HSE06 gives a neutral Mo vacancy in a sheet of MoSTe (under +1% of biaxial strain in its plane, 36-atom cell) (remark: doubtful) an ionization energy of 4.8 eV.
PBEsol gives SrPb3 (Pm-3m) (remark: doubtful: it includes the strain energy of another functional's geometry) a formation energy of -0.4 eV per atom.
LDA gives a Ga-on-Sn substitution in C2 Ge2 Si3 Sn1 (P3m1) (site fraction 1/4) (remark: doubtful: it includes the strain energy of another functional's geometry) a substitution energy of -1.1 eV.
optB88-vdW gives a Mn-on-Cd substitution in cadmium sulfide (CdS) (I-4m2) (+2% equibiaxial strain parallel to (001), Mn doping level 25%) a net spin moment of the cell of 5 μB and a largest spin moment on one atom of 4.489 μB.
LDA predicts that the (010) face of ZrGa2-type TiAl2 (12.1 Å thick) has a work function of 4.2 eV.
PBE gives a neutral C vacancy defect (next to 2 Mo, 3 Ta and 1 W) in tantalum tungsten molybdenum carbide (Ta2WMoC4) (Amm2) (relative to the pure elements, supercell of 24 atoms) (remark: doubtful: it includes the strain energy of another functional's geometry) a formation energy of 1.3 eV.
HSE06@PBE predicts that a 2D form of Ge1 S2 Se2 Sn1 (Pm) (2L) (remark: doubtful) has an ionization energy of 6.6 eV.
SevenNet-0 (machine-learned potential) predicts that Al3 B2 Ga1 N12 Sc6 (P31m) has a formation energy of -1.2 eV per atom.
PBE gives a neutral Li vacancy defect in sodium lithium niobium oxide (NaLiNb2O6) (R3) (40 atoms per supercell) a net spin moment of the cell of 0.954 μB and a largest spin moment on one atom of 0.063 μB.
rev-vdW-DF2 gives Hf1 O8 Si2 Sn1 (I-4m2) a calculated widest gap near the Fermi level of 2.559 eV and a calculated gap between filled and empty levels of 2.559 eV.
r2SCAN+D3(BJ) gives Bi substituting for Sn in SnSi3O8 (Immm) (1 in 4) a substitution energy of 5.1 eV.
SevenNet-l3i5 (machine-learned potential) predicts that a neutral As vacancy defect in ordered InP0.5As0.5 (R3m) (biaxially strained by +3% in the (0001) plane ({111} in cubic notation), cell of 28 atoms, elemental reference states) has a formation energy of 2.3 eV.
PBEsol predicts that the (100) face of ordered Zr0.5Ti0.5Si (Pmn2_1) (9.2 Å thick) has a density of states within about 0.2 eV of the Fermi level of 0.520 states/eV per atom.
LDA gives an As-on-Te substitution (site 3 of 4) in tungsten titanium telluride (WTi3Te8) (P-6m2) (site fraction 1/32) (remark: doubtful: the moment doesn't fit the electron count, so bands are partly filled on this k-mesh) a calculated gap between filled and empty levels of 0.000 eV.
MACE-MPA-0 (machine-learned potential) gives the (110) face of intermetallic CrAu4 (I4/m) (13.8 Å thick) a surface energy of 1.0 J/m².
LDA predicts that the (11-20) face of tin germanide (SnGe2) (P-3m1) (H-passivated thin film, t = 8.6 Å) (remark: doubtful: it includes the strain energy of another functional's geometry) has a surface energy relative to the bulk and H2 molecules of 0.208 J/m².